{"formula": "c-BN", "case": "point defect Zr_B, neutral charge state with 1 unpaired electron", "xc": "DFT-PBEsol", "remark": "from a small supercell, whose images affect the defect strongly; the force constants are rough; sensitive to a small gap between the defect's levels", "Zr–N bond-stretching stiffness for each of the 2 N atoms closest to Zr [eV/Å²]": 30.1, "spring constant for stretching between zirconium and the 3rd to 4th closest nitrogen atoms [eV/Å²]": 23.7}